Calculated properties

When the reaction Si2H6(g) → Si2H5* + H* (dissociative adsorption) at the two atoms of one dimer (bare Si and bare Si) on clean silicon (001) 2×1 surface with one germanium atom just beneath the site (in-plane supercell area 2.36 nm²) is calculated with rev-vdW-DF2//r²SCAN+rVV10 (remark: not checked against measurements), the adsorption energy of the reactant before it reacts (negative values mean binding) is -0.61 eV and the E_rxn (product vs. separated reactants) is -2.32 eV.

We ran LDA on r²SCAN+rVV10 geometries on a slab model of the orthorhombic Pca21 ZrO2 (011) surface (free-standing, 8 cation layers) (top and bottom surfaces each losing 2 O per 38 Å² cell and gaining 2 F per O lost, polar direction c) (remark: not checked against measurements; it may have no barrier to the lower form; only metastable) and found that its vacuum level offset ΔE_vac (positive polar face minus negative polar face) is -1.32 eV.

We ran DFT (r2SCAN) on a Zn atom (bonded to 5 O; to 4 O without the defect; 3.82 Å from the defect) at an O vacancy (charge 0; the missing O was bonded to 1 In, 1 Ga and 2 Zn; nearest metals Zn at 1.7 Å, In at 1.7 Å, Ga at 2.0 Å, Zn at 2.4 Å and Zn at 3.5 Å) in amorphous In-Ga-Zn oxide (In:Ga:Zn = 2:1:3) (remark: such values missed their lab check; a learned potential made the glass; it may ionize in a larger cell; includes a lasting rearrangement of the glass) and found that its ⁶⁷Zn quadrupolar coupling constant C_Q is -21.9 MHz and its EFG asymmetry parameter η is 0.88.

We ran HSE06 on r²SCAN geometries on Sn dissolved interstitially in low-k organosilicate glass (SiCOH) with two CH3 groups for every three Si (in charge state 0, mean value across supercells) (remark: not checked against measurements; the glass is a bond-switching model) and found that its migration energy barrier to a distance of 10 Å, referenced to the lowest site is 2.24 eV.

We ran DFT-PBEsol on Al-doped rutile TiO2 with 2 Al replacing Ti and 1 O vacancy per 16 formula units (film orientation: (101), biaxial strain: -1%, configuration: lowest-energy found, space group: P1, axes: ideal rutile, single domain, T: 0 K, strain fixed) (remark: the same calculation in r2SCAN+rVV10 missed its lab check; the rutile cell can't hold a distortion that may lower it; for one orientation of the dopants; seems to include a switch that may be irreversible; the cell is polar, so this may be a frozen ferroelectric's response; r2SCAN+rVV10 missed a lab check of how strain shifts anatase's soft mode; undoped rutile TiO2 comes out much too soft) and found that its induced out-of-plane polarisation at a field of 1 MV/cm, in the softer sense is 22.91 μC/cm2 and its dielectric energy storage density under 1 MV/cm perpendicular to the film for the softer field sign is 5.15 J/cm³.

We ran r²SCAN with semicore states on an O atom (bonded to 4 In at 2.10 to 2.30 Å) in amorphous 10:1:1 indium-gallium-zinc oxide (no defects, quench #3) (remark: such values missed their lab check; a learned potential made the glass) and found that its nuclear quadrupole coupling constant C_Q of ¹⁷O is 2.55 MHz.

When the gas-phase reaction SeH(NiPr2) → SeH(NHiPr) + propene is calculated with PBE0-D3(BJ) (remark: not checked against measurements), the enthalpy of activation, ΔH‡, at T = 298 K for one step is 252.9 kJ mol⁻¹ and the ΔS‡ (298 K, 1 bar), one step is 2 J/(mol K).

When an interstitial As atom in α-Si3N4 is calculated with G0W0@r²SCAN + r²SCAN relaxation energies (remark: a lower state may be missing; an unsure finite-size correction; the host's gap may be too narrow; not converged with the cell's size; not checked against measurements), the (+3/+2) triple donor level above the valence band is 1.00 eV.

When a Ga atom (with a share of the trapped electrons; neighbours O at 1.85, 1.90 and 1.95 Å; nearest metal In at 2.61 Å; 2.29 Å from the defect) at interstitial H (charge -1; as a hydroxyl; nearest metals Zn at 2.3 Å, Ga at 2.3 Å, Zn at 2.6 Å, Zn at 2.7 Å and In at 2.7 Å) in amorphous 4:2:3 indium-gallium-zinc oxide is calculated with HSE06 ΔSCF on r²SCAN geometries (remark: not checked against measurements; a learned potential made the glass; metals trap two of the electrons, and in HSE06 such forms are almost never as stable as charge +1; without the cell's charged background, about 0.2 eV higher per unit of positive charge), the ΔBE(Ga 2p) relative to the Ga mean in the defect-free film is -0.17 eV.

When Li at the C position in 4H-SiC (2a site, CN = 4 (Si), d_avg = 1.89 Å) is calculated with DD-RSH-CAM (remark: a charge may not be stable), the (0/-1) acceptor level above the valence band is 2.32 eV and the (0/-1) acceptor level below the conduction band is 1.01 eV.

We ran DFT (r2SCAN) on F bound to the Al vacancy in tetragonal TiAl3 (I4/mmm, No. 139) (most favorable of the nonequivalent Al sites, F surrounded by 2 Ti and 2 Al, counting the cost of creating the vacancy, F supplied by HF with H2 evolution, Al chemical potential from its elemental phase) (remark: not checked against measurements) and found that its solution energy E_sol excluding zero-point energy is 2.15 eV and its heat of solution with zero-point correction is 2.07 eV.

When hexagonal VSi2 (P6_222, No. 180) (at stoichiometry) is calculated with r²SCAN + transition-state theory with r²SCAN vibrations (remark: this method missed its lab check on diffusion in compounds; leaves out a mechanism that could be faster; a lower path may exist), the activation energy for net-transport (non-tracer) diffusion of Si in the basal plane at 300 °C is 2.78 eV, the log10 of the mass-transport (not tracer) diffusion coefficient of Si in cm²/s at 100 °C in the basal plane is -38.9, the log10 of the mass-transport (not tracer) diffusion coefficient of Si in cm²/s at 300 °C in the basal plane is -25.8, the log10 of the mass-transport (not tracer) diffusion coefficient of Si in cm²/s at 400 °C in the basal plane is -22.2, the basal-plane Arrhenius prefactor of the net-transport diffusivity of Si, not tracer is 0.04 cm²/s and the activation volume of the non-tracer, net-transport diffusivity of Si within the ab plane is 1.13 atomic volumes.

When Si (Fd-3m) (in tension along [111], other stresses relaxed) is calculated with DFT (r2SCAN), the length of the most stretched Si–Si bond at 12.5% tensile strain is 2.601 Å, the length of the most stretched Si–Si bond at 15% tensile strain is 2.669 Å, the length of the most stretched Si–Si bond at 17.5% tensile strain is 2.744 Å, the length of the most stretched Si–Si bond at 20% tensile strain is 2.823 Å and the length of the most stretched Si–Si bond at 22.5% tensile strain is 2.914 Å.

We ran transition-state theory on optB88-vdW//r²SCAN+rVV10 (no better than guessing on published processes) on the initial uptake of PH3 with no inhibitor on bare Si(100), with buckled dimers (p(2×2)) versus amorphous Si2N2O with 1.7 NH2, 3.4 OH and 3.4 NH per nm² (P_prec = 10 Pa) (remark: r2SCAN+rVV10 missed its lab check on sticking probabilities; first steps on ideal surfaces, not a film's selectivity; one patch of a glass that a learned potential made; the limits are for a further step that takes 1 s or no time; the slab has a lower form; this approach missed its lab check on selectivity; uptake on bare Si may be too low) and found that its decadic logarithm of the rate of uptake on adsorbate-free Si normalised to that on Si2N2O (lower bound, 400 °C) is 13.4, its decadic logarithm of the rate of uptake on adsorbate-free Si normalised to that on Si2N2O (lower bound, 500 °C) is 10.0, its decadic logarithm of the rate of uptake on adsorbate-free Si normalised to that on Si2N2O (lower bound, 600 °C) is 7.4, its upper limit of log10 selectivity (ratio of uptake rates) for bare Si over Si2N2O at 400 °C is 18.1, its upper limit of log10 selectivity (ratio of uptake rates) for bare Si over Si2N2O at 500 °C is 16.7 and its upper limit of log10 selectivity (ratio of uptake rates) for bare Si over Si2N2O at 600 °C is 15.2.

When the gas-phase reaction Sb(NHMe)3 → SbH(NHMe)2 + HN=CH2 is calculated with transition-state theory on CCSD(T)//PBE0-D3(BJ) (remark: not checked against measurements), the log10 of the HPL rate constant k∞ in s⁻¹ at 200 °C is -9.7, the log10 of the HPL rate constant k∞ in s⁻¹ at 300 °C is -5.7 and the log10 of the HPL rate constant k∞ in s⁻¹ at 400 °C is -2.9.

When an ordered alloy with Mg substituting for 1 of 16 Ge atoms in Ge (Fd-3m, No. 227) (F-43m Ge15Mg cell, zero net charge, (111)[11-2] shear deformation with all other strains free to relax) is calculated with DFT (r2SCAN), the strain normal to the shear plane at 21% shear strain is 0.0 %, the strain normal to the shear plane at 24.5% shear strain is -0.1 %, the strain normal to the shear plane at 25.8% shear strain is 0.0 %, the strain normal to the shear plane at 28% shear strain is 0.0 % and the strain normal to the shear plane at 31.5% shear strain is 0.0 %.